DFT results

## M'-type O4TaY, +3% (100) biaxial strain
DFT-PBEsol results
harmonic average of the effective mass of holes over crystal directions: 1.892 m_0
strain energy Es: 16.34 meV atom⁻¹
average in-plane normal stress (+ tensile, − compressive): 6.908 GPa